Simulation summary

Within DFT-HSE06, a H interstitial defect in AgCuCdSiTe$_4$ (space group #82) is found to have a trap level E$_t$ − E$_v$ (+1/−1) of 0.52 eV and a trap depth E$_c$ − E$_t$ (+1/−1) of 0.64 eV.
Within DFT-HSE06, La on Ba's site in Ba2Sn3O8 (space group C2/m) (remark: further charges may be stable) is found to have a trap level E$_t$ − E$_v$ (+1/0) of 3.81 eV and a trap depth E$_c$ − E$_t$ (+1/0) of 0.05 eV.
An O interstitial in CaGaO(BO$_3$) (space group #37) was studied in r²SCAN with HSE06 band edges, where its trap level E$_t$ − E$_v$ (+1/0) equals 1.57 eV, its trap depth E$_c$ − E$_t$ (+1/0) equals 4.29 eV, its trap level E$_t$ − E$_v$ (0/−1) equals 2.97 eV, its trap depth E$_c$ − E$_t$ (0/−1) equals 2.88 eV, its trap level E$_t$ − E$_v$ (−1/−2) equals 3.19 eV and its trap depth E$_c$ − E$_t$ (−1/−2) equals 2.67 eV.
Within DFT-r2SCAN, a complex of N substituting for O and Al substituting for Si in hafnium silicate (space group #141) is found to have a trap level E$_t$ − E$_v$ (−1/−2) of 2.54 eV.